First-principles data

| formula | space group | theory | result |
|---|---|---|---|
| Sn3SeS2 | No. 143 | DFT-r2SCAN | high-frequency dielectric constant 9.45; frequency of the softest optical mode at the Brillouin-zone center 42 cm⁻¹; max. Gamma-point phonon frequency (incl. LO/TO splitting) 286 cm⁻¹ |
| AcGaO3 | No. 160 | DFT-r2SCAN | high-frequency dielectric constant 4.08 |
| tetragonal barium acetylide | No. 139 | DFT-HSE06 | high-frequency dielectric constant 3.23; frequency of the softest optical mode at the Brillouin-zone center 156 cm⁻¹; max. Gamma-point phonon frequency (incl. LO/TO splitting) 1923 cm⁻¹ |
| Ba2ZnSi2O7 | No. 15 | DFT-r2SCAN | high-frequency dielectric constant 3.01 |
| Cs2LiF3 | Cmcm | DFT-r2SCAN | high-frequency dielectric constant 2.27; frequency of the softest optical mode at the Brillouin-zone center -67 cm⁻¹; max. Gamma-point phonon frequency (incl. LO/TO splitting) 602 cm⁻¹ |
| MgCd2P2 | No. 164 | DFT-r2SCAN | high-frequency dielectric constant 11.86 |
| MgHfF6 | No. 148 | DFT-r2SCAN | high-frequency dielectric constant 2.09 |
| AgC4N3 | R-3c | DFT-r2SCAN | high-frequency dielectric constant 3.66; frequency of the softest optical mode at the Brillouin-zone center 62 cm⁻¹; max. Gamma-point phonon frequency (incl. LO/TO splitting) 2248 cm⁻¹ |
| potassium tetrafluoropalladate(II) | No. 12 | DFT-r2SCAN | high-frequency dielectric constant 2.29; lowest optical phonon frequency 116 cm⁻¹; max. Gamma-point phonon frequency (incl. LO/TO splitting) 566 cm⁻¹; summed width of the hyperbolic frequency windows 161 cm⁻¹; lowest IR-active phonon frequency 127 cm⁻¹ |
| LaAgZnAsP | No. 156 | DFT-r2SCAN | high-frequency dielectric constant 15.11; frequency of the softest optical mode at the Brillouin-zone center 64 cm⁻¹; max. Gamma-point phonon frequency (incl. LO/TO splitting) 280 cm⁻¹ |
| Na2TeI2Cl4 | No. 12 | DFT-r2SCAN | high-frequency dielectric constant 4.54 |
| MgZn(SeCN)4 | P1 | DFT-r2SCAN | high-frequency dielectric constant 3.12; frequency of the softest optical mode at the Brillouin-zone center 32 cm⁻¹; max. Gamma-point phonon frequency (incl. LO/TO splitting) 2203 cm⁻¹ |
| rhombohedral strontium uranate | - | DFT-r2SCAN | high-frequency dielectric constant 5.63; frequency of the softest optical mode at the Brillouin-zone center 126 cm⁻¹; max. Gamma-point phonon frequency (incl. LO/TO splitting) 751 cm⁻¹; average frequency of the IR-active modes 257 cm⁻¹ |
| GeNCl | Pmmn | DFT-r2SCAN | high-frequency dielectric constant 4.74 |
| LiZrNSe | No. 59 | DFT-r2SCAN | high-frequency dielectric constant 6.93 |
| demicheleite-(Cl) (bismuth sulfide chloride) | - | DFT-r2SCAN | high-frequency dielectric constant 7.02 |
| lithium calcium silicate | No. 121 | DFT-r2SCAN | high-frequency dielectric constant 2.90; lowest optical phonon frequency 193 cm⁻¹; max. Gamma-point phonon frequency (incl. LO/TO splitting) 1002 cm⁻¹; 1/ε_∞ − 1/ε_0 0.236 |
| Pb3CdI8 | No. 166 | DFT-r2SCAN | high-frequency dielectric constant 5.49 |
| Ba5Zr3Ti2O15 | No. 166 | DFT-r2SCAN | high-frequency dielectric constant 4.99; frequency of the softest optical mode at the Brillouin-zone center 81 cm⁻¹; max. Gamma-point phonon frequency (incl. LO/TO splitting) 796 cm⁻¹; average frequency of the IR-active modes 124 cm⁻¹ |
| HgSbAsS4 | P1 | DFT-r2SCAN | high-frequency dielectric constant 7.89 |
| NaOH·2H2O | No. 38 | DFT-r2SCAN | high-frequency dielectric constant 2.25 |
| NiSi3P4 | No. 215 | DFT-r2SCAN | high-frequency dielectric constant 16.87 |
| SbAsO3 | No. 7 | HSE06+D3 | high-frequency dielectric constant 4.10; frequency of the softest optical mode at the Brillouin-zone center 30 cm⁻¹; max. Gamma-point phonon frequency (incl. LO/TO splitting) 854 cm⁻¹; Δn (in-plane) 0.196 |
| Na4LiMg2AlF12 | No. 4 | DFT-r2SCAN | high-frequency dielectric constant 1.90; lowest optical phonon frequency 74 cm⁻¹; max. Gamma-point phonon frequency (incl. LO/TO splitting) 676 cm⁻¹; 1/ε_∞ − 1/ε_0 0.386 |
| Hg(IO3)2 | P21 | DFT-r2SCAN | high-frequency dielectric constant 4.38 |
| Hf3Cl10 | P-1 | DFT-r2SCAN | high-frequency dielectric constant 4.07 |
| brannerite-type thorium titanate | - | DFT-r2SCAN | high-frequency dielectric constant 5.06 |
| Ba4PtS3 | P4/mmm | DFT-r2SCAN | high-frequency dielectric constant 5.60; lowest optical phonon frequency 35 cm⁻¹; max. Gamma-point phonon frequency (incl. LO/TO splitting) 243 cm⁻¹; highest principal index of refraction 2.41; average transverse effective charge of platinum -2.25 e |
| Li5Nb5W3O24 | No. 146 | DFT-r2SCAN | high-frequency dielectric constant 5.09; frequency of the softest optical mode at the Brillouin-zone center 54 cm⁻¹; max. Gamma-point phonon frequency (incl. LO/TO splitting) 984 cm⁻¹; average frequency of the IR-active modes 165 cm⁻¹ |
| Mg(HCO2)2 | No. 14 | DFT-r2SCAN | high-frequency dielectric constant 2.37; frequency of the softest optical mode at the Brillouin-zone center 77 cm⁻¹; max. Gamma-point phonon frequency (incl. LO/TO splitting) 3040 cm⁻¹ |
| Lu2OSI2 | No. 11 | DFT-r2SCAN | high-frequency dielectric constant 4.31 |
| BaMgPF | No. 129 | DFT-r2SCAN | high-frequency dielectric constant 5.08; frequency of the softest optical mode at the Brillouin-zone center 77 cm⁻¹; max. Gamma-point phonon frequency (incl. LO/TO splitting) 379 cm⁻¹; lowest IR-active phonon frequency 77 cm⁻¹; static birefringence Δn(0) 0.15 |